| compound | case | theory | remark | result |
|---|---|---|---|---|
| 2×1-reconstructed clean Si(001) | reaction SiH2Cl2(g) → SiHCl2* + H* (dissociative adsorption) at the two atoms of one dimer (bare Si and bare Si), 2.36 nm² supercell | transition-state theory on HSE06-D3(BJ)//r²SCAN+rVV10 | r2SCAN+rVV10 missed its lab check on barriers | lg(k/s⁻¹), adsorbed state → TS, at 400 °C 9.6; lg(k/s⁻¹), adsorbed state → TS, at 600 °C 10.1 |
| otherwise H-covered Ge(110) | reaction GeH3* + H* → GeH2* + H2(g) (elimination from an adsorbed fragment; the group's H leaves with the other site's H) at two bonded surface atoms (Ge-GeH3 and Ge-H), 1.36 nm² cell | transition-state theory on r²SCAN+rVV10 | not checked against measurements | log k (base 10, s⁻¹), 300 °C -3.5; log k (base 10, s⁻¹), 400 °C -1.0; log k (base 10, s⁻¹), 500 °C 0.8 |